Computed values

- a (001) superlattice of rock-salt MgO and BeO, 2 and 2 cation planes in turn, stress-free, space group P4/nmm, pseudocubic axes a ≤ b: PBEsol on r2SCAN+rVV10 geometries (remark: not checked against measurements; the rock-salt cell is probably only metastable; the structure is a saddle, not a minimum) mean Born effective charge of Mg along a 1.91 e, mean Born effective charge of Mg along b 1.91 e, mean Born effective charge of Mg along c 1.97 e, mean Born effective charge of Be along a 2.32 e, mean Born effective charge of Be along b 2.32 e, mean Born effective charge of Be along c 2.18 e
- rutile TiO2 with 1 Mg_Ti and 1 V_O per 8-f.u. cell, most stable candidate in the search, +2% biaxially strained (001) layer with Cm symmetry, rutile prototype axes with b ≥ a: PBEsol on r2SCAN+rVV10 geometries (remark: not checked against measurements) mean Born effective charge of Mg along a 2.34 e, mean Born effective charge of Mg along b 2.34 e, mean Born effective charge of Mg along c 2.40 e, mean Born effective charge of Ti along a 5.27 e, mean Born effective charge of Ti along b 5.27 e, mean Born effective charge of Ti along c 6.38 e
- rocksalt-structured MgO, (001) thin film with in-plane lattice fixed to that of VN, I4/mmm structure, pseudocubic frame with a ≤ b: PBEsol on r2SCAN+rVV10 geometries (remark: not checked against measurements) mean Born effective charge of Mg along a 1.94 e, mean Born effective charge of Mg along b 1.94 e, mean Born effective charge of Mg along c 1.97 e, mean Born effective charge of O along a -1.94 e, mean Born effective charge of O along b -1.94 e, mean Born effective charge of O along c -1.97 e
- rocksalt-structured MgO, (001) epilayer with -1% biaxial strain, sp. gr. I4/mmm, pseudocubic a ≤ b: PBEsol on r2SCAN+rVV10 geometries (remark: not checked against measurements) mean Born effective charge of Mg along a 1.95 e, mean Born effective charge of Mg along b 1.95 e, mean Born effective charge of Mg along c 1.97 e, mean Born effective charge of O along a -1.95 e, mean Born effective charge of O along b -1.95 e, mean Born effective charge of O along c -1.97 e
- a (001) superlattice of rock-salt MgO and BeO, 5 and 1 cation planes in turn, stress-free, space group P21, pseudocubic axes a ≤ b: PBEsol on r2SCAN+rVV10 geometries (remark: not checked against measurements; functionals give different space groups) mean Born effective charge of Mg along a 1.97 e, mean Born effective charge of Mg along b 1.97 e, mean Born effective charge of Mg along c 1.95 e, mean Born effective charge of Be along a 1.66 e, mean Born effective charge of Be along b 1.89 e, mean Born effective charge of Be along c 2.12 e
- MgO:Be (rock salt, 1 Be_Mg in 16 f.u.), (111) film clamped to the lattice of NbN, space group Cm, pseudocubic axes a ≤ b ≤ c: PBEsol on r2SCAN+rVV10 geometries (remark: not checked against measurements) mean Born effective charge of Mg along a 2.00 e, mean Born effective charge of Mg along b 2.00 e, mean Born effective charge of Mg along c 2.00 e, mean Born effective charge of Be along a 1.85 e, mean Born effective charge of Be along b 1.88 e, mean Born effective charge of Be along c 1.88 e